DFT results

Task: estimate the PBE result for NbTi3Si2Ge2 in Pmmm, orthorhombic (under 8 GPa).
Answer: DOS near EF (about ±0.2 eV) 0.597 states/eV per atom

Q: What does PBE give for Sc7Mg in P-6m2, hexagonal ((0001) biaxial strain, ε = +1.2%)?
A: The DOS near EF (about ±0.2 eV) is 1.874 states/eV per atom.